DFT results

CrO⁻ + Br dissociation channel of electron attachment to an isolated CrOBr molecule
functional: B2GP-PLYP-D3(BJ)//ωB97X-D3(BJ)
remark: not checked against measurements; spin-contaminated; a ground state's spin is unsure
thermochemical threshold energy at 0 K: 2.34 eV

gas-phase dissociative electron attachment e⁻ + Ni(PMe3) → Ni⁻ + PMe3
functional: CCSD(T)//ωB97X-D3(BJ)
remark: not checked against measurements; some of this molecule's thresholds have a large triples correction; a ground state's spin is unsure
thermochemical threshold energy at 0 K: 0.60 eV

gas-phase dissociative electron attachment e⁻ + SiCl2(OMe) → SiCl2 + OCH3⁻
functional: B2GP-PLYP-D3(BJ)//ωB97X-D3(BJ)
remark: not checked against measurements
thermochemical threshold energy at 0 K: 1.60 eV

gas-phase EI fragmentation Si(NiPr2) + e⁻ → [NiPr2]⁺ (rearrangement ion) + Si + 2e⁻
functional: ωB97M-V//ωB97X-D3(BJ)
remark: not checked against measurements
thermochemical threshold energy at 0 K: 8.98 eV

the gas-phase dissociative ionization e⁻ + RuCpH(CO) → RuCp(CO)⁺ + H + 2 e⁻
functional: r²SCAN-D4//ωB97X-D3(BJ)
remark: not checked against measurements
thermochemical threshold energy at 0 K: 9.57 eV

CH2Br⁻ formation through loss of neutral CH3 in DEA to gaseous C2H5Br, parent molecule: bromoethane
functional: CCSD(T)//ωB97X-D3(BJ)
remark: not checked against measurements
thermochemical threshold energy at 0 K: 2.90 eV

gas-phase dissociative ionization e⁻ + MoCpCl → MoCl⁺ + Cp + 2 e⁻
functional: CCSD(T)//ωB97X-D3(BJ)
remark: not checked against measurements
thermochemical threshold energy at 0 K: 12.18 eV

the gas-phase dissociative electron attachment e⁻ + Mg(NH2)(NEt2) → Mg(NEt2) + NH2⁻
functional: PBE0-D3(BJ)//ωB97X-D3(BJ)
remark: not checked against measurements
thermochemical threshold energy at 0 K: 2.89 eV

the gas-phase dissociative electron attachment e⁻ + pyrimidine → C4H3N2⁻ (SMILES [c]1cncnc1) + H
functional: r²SCAN-D4//ωB97X-D3(BJ)
remark: not checked against measurements
thermochemical threshold energy at 0 K: 3.06 eV

dissociative electron attachment to gas-phase TaFCl3 yielding Cl⁻ and TaFCl2
functional: CCSD(T)//ωB97X-D3(BJ)
remark: not checked against measurements; a ground state's spin is unsure
thermochemical threshold energy at 0 K: 0.65 eV

gas-phase dissociative ionization e⁻ + MeNHNH2 → CH3NNH2⁺ + H + 2 e⁻, parent molecule: methylhydrazine
functional: PBE0-D3(BJ)//ωB97X-D3(BJ)
thermochemical threshold energy at 0 K: 10.23 eV

the gas-phase dissociative ionization e⁻ + HfF4(CO) → HfF3(CO)⁺ + F + 2 e⁻
functional: B2GP-PLYP-D3(BJ)//ωB97X-D3(BJ)
remark: not checked against measurements
thermochemical threshold energy at 0 K: 13.77 eV

gas-phase dissociative electron attachment e⁻ + Ge(OH)(Me-amd) → Ge(OH)⁻ + Me-amd, Me-amd: N,N'-dimethylacetamidinato
functional: r²SCAN-D4//ωB97X-D3(BJ)
remark: not checked against measurements
thermochemical threshold energy at 0 K: 2.78 eV

gas-phase DEA pathway from BCl2(OH) to Cl plus a BCl(OH)⁻ ion consisting of weakly bound subunits
functional: B2GP-PLYP-D3(BJ)//ωB97X-D3(BJ)
remark: not checked against measurements
thermochemical threshold energy at 0 K: 3.15 eV

gas-phase ion-pair formation e⁻ + MoCl(OEt) → Mo(OEt)⁺ + Cl⁻ + e⁻
functional: CCSD(T)//ωB97X-D3(BJ)
remark: not checked against measurements
thermochemical threshold energy at 0 K: 7.81 eV

gas-phase dissociative ionization e⁻ + InMe(SiH3) → InMe + SiH3⁺ + 2 e⁻
functional: B2GP-PLYP-D3(BJ)//ωB97X-D3(BJ)
remark: not checked against measurements
thermochemical threshold energy at 0 K: 9.08 eV